Calculated properties

formula, symmetry, method, density [g/cm³], mean distance to the nearest neighbour [Å], lattice constant a [Å], lattice constant b [Å], lattice constant c [Å], mean distance from the In site to its 8 nearest neighbours [Å]
InRuO3, Pnma, r2SCAN meta-GGA, 7.837, 2.061, 5.405, 7.755, 5.335, 2.402